First-principles data

compound, symmetry, case, theory, remark, result
amorphous Y2Si2O7, -, "one Kr atom, at one cell's bottleneck, in a ring of 4 Y, 3 Si and 7 O atoms, centred 0.24 Å from the nearest atom of the undisturbed glass, closest contact Kr to O 2.57 Å", r2SCAN+rVV10, a learned potential made the glass; bonds of the glass change; a lower path may be missing, length of the hop over the barrier 2.0 Å; largest net move of an atom of the glass in the hop over the barrier 1.1 Å; barrier of that single hop from its shallower side (at coarser settings) 0.02 eV; barrier of that single hop from its deeper side (at coarser settings) 0.25 eV
monolayer CuInP2Se6 with a CuInP2S6-type structure, -, "at +2% biaxial strain, relaxed from a polar start, dipole pointing up", r2SCAN+rVV10, not checked against measurements, valence band maximum relative to the vacuum above (at K) -5.746 eV; conduction band minimum relative to the vacuum above (at Γ) -4.492 eV
diamond cubic Si, Fd-3m, "Pt on Si's site next to Sn on Si's site, charge -1, spin 1/2, about C1 symmetry, nucleus: Si with 1 Pt at 2.31 Å and 3 Si at 2.32 to 2.38 Å, 2.31 Å from the atom with the most spin", DD-PBE0 on HSE06 geometries, sensitive to the k-mesh, net spin on the atom (in its Voronoi cell) 0.129 electrons
isolated Re adatom on clean β-Mo2N(001), -, -, r2SCAN+rVV10, "this method missed its lab check on barriers; the adatom is metastable, as it's lower once it enters or rearranges the surface; functionals disagree on its spin; the slab's magnetism may be an artefact", hopping diffusion barrier in the easiest direction 1.081 eV